Calculated properties

PBEsol on HSE06 geometries gives a complex of a B dopant on a Ga site and a Be dopant on a Ga site (BGa–BeGa) in GaN (charge 0, spin 1/2, about Cs symmetry, nucleus: Be with 3 N at 1.70 to 1.71 Å, part of the defect, 2.83 Å from the atom with the most spin) an isotropic part of the beryllium-9 hyperfine coupling tensor of -0.37 MHz, a ⁹Be anisotropic hyperfine parameter b (A∥ = a + 2b) of -0.35 MHz, a quadrupole interaction constant eQV_zz/h for ⁹Be of 2.05 MHz and an integrated spin magnetization in the atom's Voronoi volume of 0.005 electrons.
DD-PBE0 on HSE06 geometries gives a complex of a Be dopant on a Si site and a Sc dopant on a Si site (BeSi–ScSi) in 4H-SiC in #186 (4H polytype, charge -2, spin 1/2, on the hexagonal site of Si and the quasi-cubic site of Si, about Cs symmetry, nucleus: Be with 4 C at 1.87 to 1.92 Å, part of the defect, 1.88 Å from the atom with the most spin) an isotropic part of the beryllium-9 hyperfine coupling tensor of 3.07 MHz, a ⁹Be anisotropic hyperfine parameter b (A∥ = a + 2b) of -0.83 MHz, a quadrupole interaction constant eQV_zz/h for ⁹Be of 0.30 MHz and an integrated spin magnetization in the atom's Voronoi volume of 0.009 electrons.
PBEsol on HSE06 geometries gives a Be dopant on a Ga site (BeGa) in monoclinic Ga₂O₃ (charge 0, spin 1/2, on the Ga site with 4 O at a mean 1.84 Å, about Cs symmetry, nucleus: Be with 3 O at 1.60 to 1.65 Å, part of the defect, 1.98 Å from the atom with the most spin) an isotropic part of the beryllium-9 hyperfine coupling tensor of 2.15 MHz, a ⁹Be anisotropic hyperfine parameter b (A∥ = a + 2b) of -0.63 MHz, a quadrupole interaction constant eQV_zz/h for ⁹Be of 1.13 MHz and an integrated spin magnetization in the atom's Voronoi volume of -0.007 electrons.
r2SCAN on HSE06 geometries predicts that a complex of substitutional Be and substitutional Mg (BeC–MgC) in cubic diamond (C) (charge 0, spin 1, about C3v symmetry, nucleus: Be with 6 C at 1.63 to 1.89 Å and 1 Mg at 1.90 Å, part of the defect, 3.47 Å from the atom with the most spin) has an isotropic part of the beryllium-9 hyperfine coupling tensor of 0.64 MHz, a ⁹Be anisotropic hyperfine parameter b (A∥ = a + 2b) of -0.09 MHz, a quadrupole interaction constant eQV_zz/h for ⁹Be of 1.84 MHz and an integrated spin magnetization in the atom's Voronoi volume of 0.006 electrons.